Simulation summary

crystal, symmetry, method, result
tetragonal ErGeS, P4/nmm, MACE-MPA-0 (machine-learned potential), Voigt–Reuss–Hill shear modulus 48.04 GPa; Hill-averaged Young's modulus 120.8 GPa; C11 151.1 GPa; C12 73.89 GPa; C13 44.75 GPa; C33 126.0 GPa
tetragonal MgCd2ZnS4, P-42m, PET-OMAD-S (machine-learned potential), Voigt–Reuss–Hill shear modulus 20.45 GPa; Hill-averaged Young's modulus 55.31 GPa; C11 78.96 GPa; C12 54.12 GPa; C13 54.45 GPa; C33 77.51 GPa
cubic Ti4Ir3RhSb4, P-43m, PET-OMAD-S (machine-learned potential), Voigt–Reuss–Hill shear modulus 45.58 GPa; Hill-averaged Young's modulus 124.5 GPa; maximum phonon frequency at Γ (simulation cell) 272.2 cm-1; enthalpy of mixing ΔH_mix from the F-43m end members TiRhSb and TiIrSb -0.542 meV atom⁻¹; Voigt-Reuss-Hill Poisson ratio ν_VRH 0.366; v_L (polycrystal) 4.662 km s⁻¹
CdIn2GeAs4, I-42m, PET-OMAD-S (machine-learned potential), Voigt–Reuss–Hill shear modulus 26.32 GPa; Hill-averaged Young's modulus 68.34 GPa; C11 80.82 GPa; C12 45.48 GPa; C13 44.77 GPa; C33 76.58 GPa
Na2LiNbS4, P-42m, PET-OMat-S (machine-learned potential), Voigt–Reuss–Hill shear modulus 4.32 GPa; Hill-averaged Young's modulus 11.29 GPa; C11 25.59 GPa; C12 2.24 GPa; C13 1.99 GPa; C33 24.77 GPa
tetragonal CaMg2NP, P4/mmm, PET-OMat-S+D3(BJ) (machine-learned potential), Voigt–Reuss–Hill shear modulus 67.90 GPa; Hill-averaged Young's modulus 161.8 GPa; C11 181.9 GPa; C12 64.87 GPa; C13 29.02 GPa; C33 179.9 GPa
orthorhombic In5As4P, Imm2, GFN1-xTB (tight binding), Voigt–Reuss–Hill shear modulus 15.76 GPa; Hill-averaged Young's modulus 43.17 GPa; maximum phonon frequency at Γ (simulation cell) 330.6 cm-1; Voigt-Reuss-Hill Poisson ratio ν_VRH 0.370; Vickers hardness H_V from an empirical formula 2.380 GPa; v_L (polycrystal) 3.751 km s⁻¹
trigonal Ga3PBi2, P3m1, PET-OMAD-S (machine-learned potential), Voigt–Reuss–Hill shear modulus 20.30 GPa; Hill-averaged Young's modulus 53.29 GPa; C11 75.21 GPa; C12 34.41 GPa; C13 29.63 GPa; C33 90.34 GPa
tetragonal YGa2AlAs4, I-42m, PET-OMAD-S (machine-learned potential), Voigt–Reuss–Hill shear modulus 15.02 GPa; Hill-averaged Young's modulus 41.61 GPa; C11 76.36 GPa; C12 52.35 GPa; C13 52.39 GPa; C33 76.90 GPa
Cd3HgSSe2Te, Cm, PET-OMat-S (machine-learned potential), Voigt–Reuss–Hill shear modulus 14.24 GPa; Hill-averaged Young's modulus 38.47 GPa; maximum phonon frequency at Γ (simulation cell) 243.5 cm-1; enthalpy of mixing ΔH_mix from the I-42m end members Cd4SSe2Te and Hg4SSe2Te 3.035 meV atom⁻¹; Voigt-Reuss-Hill Poisson ratio ν_VRH 0.351; v_L (polycrystal) 3.266 km s⁻¹
tetragonal Cs4RbCuO2Te, P4/mmm, MACE-MPA-0 (machine-learned potential), Voigt–Reuss–Hill shear modulus 8.89 GPa; Hill-averaged Young's modulus 23.27 GPa; C11 34.03 GPa; C12 12.51 GPa; C13 13.33 GPa; C33 36.56 GPa
monoclinic Mg2Zr3O8, C2/m, SevenNet-0 (machine-learned potential), Voigt–Reuss–Hill shear modulus 36.17 GPa; Hill-averaged Young's modulus 97.80 GPa; Voigt-Reuss-Hill Poisson ratio ν_VRH 0.352; v_L (polycrystal) 6.064 km s⁻¹; aggregate shear-wave velocity V_S 2.900 km s⁻¹; θ_D from elastic constants 409.1 K
hexagonal WAs2, P63/mmc, HSE12s, Voigt–Reuss–Hill shear modulus 64.25 GPa; Hill-averaged Young's modulus 165.9 GPa; C11 175.0 GPa; C12 84.95 GPa; C13 92.60 GPa; C33 363.4 GPa
tetragonal ZnFeSb, P4/nmm, GGA-PBEsol, Voigt–Reuss–Hill shear modulus 64.31 GPa; Hill-averaged Young's modulus 163.4 GPa; C11 210.4 GPa; C12 56.66 GPa; C13 77.11 GPa; C33 230.4 GPa
GaAl2Sb3, P3m1, GGA-PBEsol, Voigt–Reuss–Hill shear modulus 29.49 GPa; Hill-averaged Young's modulus 74.65 GPa; C11 97.58 GPa; C12 33.60 GPa; C13 28.06 GPa
monoclinic CsNaNb2O6, Pm, MACE-MPA-0 (machine-learned potential), Voigt–Reuss–Hill shear modulus 21.76 GPa; Hill-averaged Young's modulus 57.43 GPa; Voigt-Reuss-Hill Poisson ratio ν_VRH 0.320; v_L (polycrystal) 4.279 km s⁻¹; aggregate shear-wave velocity V_S 2.204 km s⁻¹; θ_D from elastic constants 290.2 K